Calculated properties

cubic In2O3, pair made of gallium substituting for indium and an oxygen self-interstitial, charge +1, spin 1/2, on the In site with 6 O at a mean 2.19 Å, about C1 symmetry, nucleus: In with 5 O at 2.07 to 2.20 Å, 2.96 Å from the atom with the most spin; DD-PBE0 on HSE06 geometries; CQ(¹¹⁵In) -141 MHz; spin density integrated over the atom's Voronoi cell 0.003 electrons